1. CaPb2US6 (P21/c): r2SCAN+rVV10 principal EFG component Vzz at the Ca site 0.70 ×10²¹ V/m², (Vxx − Vyy)/Vzz at the Ca site 0.96, size of the Ca NMR quadrupolar coupling CQ 0.686 MHz, frequency of the uppermost Ca NQR line 0.132 MHz, principal EFG component Vzz at the Pb site 14.1 ×10²¹ V/m², (Vxx − Vyy)/Vzz at the Pb site 0.35
2. monoclinic Rb2NiCl7 (No. 15): r2SCAN+U+rVV10 Bader volume averaged over Rb sites 28.5 Å³, Bader volume averaged over Ni sites 10.2 Å³, Bader volume averaged over Cl sites 29.6 Å³